Simulation summary

Formula & Space group & System & Functional & Result \\
\hline
palladium monosilicide (PdSi) & P2$_{1}$3, no. 198 & (001) facet, 7.3 Å slab & WC & mean density of states in a window of roughly ±0.2 eV centred on E$_{F}$ 0.335 states/eV per atom \\
ordered Ta$_{0.5}$Nb$_{0.5}$N & P$\bar{6}$m2, no. 187 & - & GGA-PBEsol & mean density of states in a window of roughly ±0.2 eV centred on E$_{F}$ 0.190 states/eV per atom; mean Fermi speed 4.610 10⁵ m/s \\